First-principles data

Formula	Space group	Theory	Average volume per atom [Å^3/atom]
Zr6CoPd	I4/mmm	r2SCAN	20.4
CaSc2Pd9	P4/mmm	r2SCAN	16.2
Ba12MgIn7	R-3	r2SCAN	48.1
BaAu6Sb4	P-6	r2SCAN	24.4
Na2PaU2Se6	C2/m	r2SCAN+rVV10	28.5
lithium lanthanum orthosilicate	P2_1/c	r2SCAN	13.4
Bi14CrO24	P1	r2SCAN	16.8
LaMg9Ag2	I4_1/amd	r2SCAN	22.7
CrCoRh	Cmcm	r2SCAN	12.7
Na3Ag2HP4O14	P-1	r2SCAN	12.9
Sc4Co3In16	P4/mmm	r2SCAN	21.2
Ti2NiP	P2_1/m	r2SCAN	13.9